{"compound": "otherwise clean (110)-oriented GaAs surface", "system": "reaction C(CH3)3* → H* + CH2C(CH3)2(g) (β-hydride elimination; the group's β H atom goes to the Ga atom that bore the alkyl) at two bonded surface atoms (Ga-C(CH3)3 and bare As), 1.35 nm² simulation cell", "method": "r2SCAN+rVV10", "remark": "the saddle covers only a later part of the step; the surface rearranged as it relaxed", "Bader atomic charge Q(Ga) of the reacting atom in the transition-state structure [e]": 0.77, "Bader atomic charge Q(H) of the reacting atom in the transition-state structure [e]": -0.24}